DFT results

Crystal, System, Theory, Remark, log10 of the forward rate coefficient in s⁻¹ at 200 °C, log10 of the forward rate coefficient in s⁻¹ at 300 °C, log10 of the forward rate coefficient in s⁻¹ at 400 °C
surface reaction Si₂H₆(a) → 2 SiH₃(a) on Si-terminated Mo₃Si (110) precovered with 5.9 I per square nanometre, supercell area of 1.35 nm², harmonic transition-state theory on optB88-vdW//rev-vdW-DF2, "the same calculation in rev-vdW-DF2 missed its lab check on clean surfaces' barriers; it may split as it lands; the layer rearranges into a higher form than its reference, and a lower one may exist", -9.9, -6.4, -3.9